Compound, Symmetry, Case, Method, Remark, E_f [eV atom⁻¹], lab value
ordered InAs0.75Sb0.25, "Pc, #7", -, PET-OMat-S (machine-learned potential), -, -0.19, -
GaInO3, "P63/mmc, #194", -, r2SCAN, -, -1.97, -
Zr4HfC2N3, "I4/mmm, #139", -, SevenNet-0 (machine-learned potential), -, -1.44, -
Ga4N3P, "P3m1, #156", -, PET-OMat-S (machine-learned potential), -, -0.31, -
ScBSe3, I-4m2, -, PBE, -, -0.66, -
In2B2N3P, "Pmm2, #25", -, rev-vdW-DF2, -, 0.63, -
fluorite cadmium fluoride, "Fm-3m, #225", -, PET-MAD-S 1.6 (machine-learned potential), -, -2.52, "formation enthalpy = -700.4 kJ/mol (298 K, fluorine bomb calorimetry)"
Sn3CdO4, C2/m, -, LDA, doubtful: it includes the strain energy of another functional's geometry, -1.29, -
GeTe (germanium telluride), "F-43m, #216", -, PET-OMat-S (machine-learned potential), -, 0.16, GeTe (R3m): formation enthalpy = -0.173 eV/atom (298 K)
Cr2AlNbSe6, "R3, #146", -, PET-OMat-S (machine-learned potential), -, -0.62, -
VZrS2Te2, P-6m2, -, rVV10, -, -0.68, -
NaLiClI, "P4/mmm, #123", -, PBE, -, -1.53, -
Zn3GaAlO6, R3m, -, r2SCAN, doubtful: it includes the strain energy of another functional's geometry, -2.06, -
PbZn4Te5, R3m, -, PET-OMAD-S+D3(BJ) (machine-learned potential), -, -0.23, -
NbTaTi2Si4, "Pmmm, #47", -, r2SCAN, -, -0.43, -
VWGeSi3, "Amm2, #38", -, PBE, -, -0.27, -
ordered Mg0.5Zn0.5Se, "P3m1, #156", -, MACE-MPA-0 (machine-learned potential), -, -0.98, -
Pd6GeSi2, "P-62m, #189", -, r2SCAN, doubtful: it includes the strain energy of another functional's geometry, -0.61, -
RbCaBr2I, "Pmma, #51", -, PBE, -, -1.90, -
ordered HfS0.5Se1.5, "P3m1, #156", -, r2SCAN, doubtful: it includes the strain energy of another functional's geometry, -1.61, -
SnZrO3, "R3m, #160", -, PBE, doubtful: it includes the strain energy of another functional's geometry, -2.49, -
Au2HgSiTe4, "I-42m, #121", -, PBE, doubtful: it includes the strain energy of another functional's geometry, -0.08, -
InGaPSb, "P3m1, #156", -, PET-OMAD-S (machine-learned potential), -, -0.16, -
ZrTaGe2, "R-3m, #166", -, PET-OMat-S (machine-learned potential), -, -0.35, -
In6P2AsSb3, "Pmm2, #25", -, PET-OMAD-S (machine-learned potential), -, -0.11, -
Cd2Hg2ZnTe5, "Imm2, #44", -, PBEsol, -, -0.26, -
AgCu2Al, "F-43m, #216", -, r2SCAN, -, -0.05, -
HfZrTi2O8, "P422, #89", -, PBE, -, -3.24, -
VMn3O8, "Pmmm, #47", -, PBEsol, doubtful: it includes the strain energy of another functional's geometry, -1.94, -
In4Se3S, P-3m1, P-3m1 order with 0% unlike pairs, PBE+D3(BJ), -, -0.51, -
MnZnTe2, "R3m, #160", -, PBE, not the ground state; doubtful: it includes the strain energy of another functional's geometry, -0.22, -
LaIn6, "P4/nbm, #125", -, PBE+D3(BJ), doubtful: it includes the strain energy of another functional's geometry, -0.25, -